Simulation summary

crystal  system  method  remark  result
the reaction Ir(MeCp)(chd)* → Ir(cyclo[C(CH2)CHCHCHCH])(chd)* + H* on Ir(211) precovered with 1.6 (MeCp) per nm²  1.82 nm² cell, chd: 1,3-cyclohexadiene  RPBE//rev-vdW-DF2  -  energy of the transition state relative to the gas-phase reactant 1.12 eV; energy of the transition state less that on the clean surface, both relative to the gas 1.57 eV
elementary step MoOCl₄* → MoCl₄* + O* on Si-covered Mo(321) with 5.4 preadsorbed Si atoms per nm²  in-plane cell area 1.11 nm²  r2SCAN+rVV10//rev-vdW-DF2  the same calculation in rev-vdW-DF2 missed its lab check on clean surfaces' barriers; the barrier may be too high, as the path starts above the reactants' lowest state; further bonds break past the saddle  energy of the transition state relative to the gas-phase reactant -4.26 eV